| crystal | case | theory | remark | E_seg (best site, relative to the matching site in bulk RuAl, negative if bound) [eV] |
|---|---|---|---|---|
| Σ7(321)[1̄11] symmetric tilt GB of CsCl-type RuAl with Cu replacing Al | 1.0 solute atoms/nm² | PBEsol | not checked against measurements | -0.41 |